Calculated properties

- monoclinic ThPo2Br2 in C2/m, selenium-on-bromine substitution (Se_{Br}), substitution level 1/12: N12 N(E) within ~0.4 eV of E_F 0.208 states/eV per atom
- triclinic Ba2SiGeTe6 in P1: r2SCAN meta-GGA (remark: doubtful) harmonic mean of the directional hole effective masses 0.422 m_e
- Cu2Sb2Se5, neutral selenium vacancy (V_{Se}) (next to 2 Cu) in a sheet, supercell of 36 atoms: r2SCAN meta-GGA work function φ 5.54 eV
- Ba2LaNbO6 in C2/m, Ga substituting for Nb, 1 in 4: r2SCAN meta-GGA unit cell dimension a 10.54 Å, b-axis lattice constant 6.077 Å, c 6.147 Å, average distance from the dopant site to its 6 nearest neighbors 2.013 Å, atomic volume change ΔΩ/Ω_0 -0.845 %
- trigonal Pd2In3 in P-3m1: optB88-vdW N(E) within ~0.4 eV of E_F 0.315 states/eV per atom
- Ba2AgCu in R3m, (11-20) surface, 9.2 Å film: DFT (PBEsol) N(E) within ~0.2 eV of E_F 0.769 states/eV per atom
- hexagonal Sc5Si3 in P63/mcm, neutral scandium vacancy (V_{Sc}) (15-fold site), 32-atom host supercell, Si-rich regime: DFT (PBEsol) formation energy E_f 2.31 eV
- orthorhombic Ni4AlGe in Pmc21, neutral nickel vacancy (V_{Ni}) (next to 3 Al, 2 Ge and 8 Ni), 24-atom supercell, referenced to the pure elements: HSE06 hybrid DFT (remark: doubtful: it includes the strain energy of another functional's geometry) formation energy E_f 1.07 eV
- monoclinic In2Ga2P3As in Pm, lead-on-indium substitution (Pb_{In}) (site 1 of 4), substitution level 1/8: BEEF-vdW (remark: doubtful) net μ_spin per cell 0.190 μ_B, largest local spin magnetic moment μ_spin 0.026 μ_B
- monoclinic HfS3 in P21/m, aluminum-on-sulfur substitution (Al_{S}) (site 2 of 3), substitution level 1/24: r2SCAN+D3(BJ) (remark: doubtful) energy of substitution 0.58 eV
- tetragonal FeAuZn in P4/nmm, (1 0 1) slab, 11.3-Å-thick slab: r2SCAN meta-GGA N(E) within ~0.2 eV of E_F 0.480 states/eV per atom, largest local spin magnetic moment μ_spin 3.121 μ_B
- orthorhombic Mg4Zn4SeTe7 in Pmm2: DFT (PBEsol) (remark: doubtful) orientationally averaged electronic relative permittivity ε_r,∞ 7.090, orientationally averaged refractive index in the long-wavelength limit 2.663
- monoclinic NiSiO3 in C2/c, (0 0 1) slab, 4.9-Å-thick slab: PET-OMat-S (machine-learned potential) (remark: doubtful: the cells may differ in a second way, such as a distortion that only some of them made, so their differences needn't come from the stated change) surface energy 1.12 J m-2
- In2AlAs3 in P-3m1: DFT (PBEsol) (remark: doubtful) N(E) within ~0.4 eV of E_F 0.452 states/eV per atom
- Ba6PtS5 in C2/m, neutral Ba interstitial, 36-atom cell, from the pure elements: r2SCAN meta-GGA formation energy E_f 3.07 eV
- monoclinic CaSn2Se3 in C2/m, (0 1 0) slab, 6.3-Å-thick slab: PBEsol+SOC (remark: doubtful: it includes the strain energy of another functional's geometry) surface energy 0.65 J m-2